Calculated properties

When Mn_Co at the Σ9 (221)[1-10] STGB in fluorite-structured CoSi2 (Γ = 1/1.27 atoms/nm²) is calculated with PBEsol (remark: not checked against measurements; a lower, rearranged form isn't counted), the segregation energy from a substitutional site in bulk CoSi2 (negative if bound) (most stable site) is -0.72 eV.